| Formula | Symmetry | System | Method | Remark | Local magnetic moment on the W atom in charge state +2, within its PAW sphere [μB] | Local magnetic moment on the W atom in charge state +1, within its PAW sphere [μB] | Local magnetic moment on the W atom in charge state 0, within its PAW sphere [μB] |
|---|---|---|---|---|---|---|---|
| MgZnO2 | Pmc21 | W on Zn's site, an ordered alloy | r2SCAN | the spin is unsure | 1.68 | 2.06 | 1.58 |